Calculated properties

Y6Au2Al in Immm by DFT-r2SCAN => mean ε2 over 800–2500 nm (interband only, no Drude term) 40
MnS₄V in C2/m, no. 12 by r2SCAN+rVV10 => mean ε2 over 800–2500 nm (interband only, no Drude term) 14
Au₄In in Imma, no. 74 by DFT-r2SCAN => mean ε2 over 800–2500 nm (interband only, no Drude term) 40
C₅HfTa₅ in C2/m, no. 12 by DFT-r2SCAN => mean ε2 over 800–2500 nm (interband only, no Drude term) 32
Y2SnSi in P21/m by DFT-r2SCAN => mean ε2 over 800–2500 nm (interband only, no Drude term) 18
Rh₂TiY in P4/mmm, no. 123 by DFT-r2SCAN => mean ε2 over 800–2500 nm (interband only, no Drude term) 33
Ga₃Hf₁₀Sb₃ in P6̄2m, no. 189 by DFT-r2SCAN => mean ε2 over 800–2500 nm (interband only, no Drude term) 29
Sc₆SiSn₂ in P6̄2m, no. 189 by DFT-r2SCAN => mean ε2 over 800–2500 nm (interband only, no Drude term) 19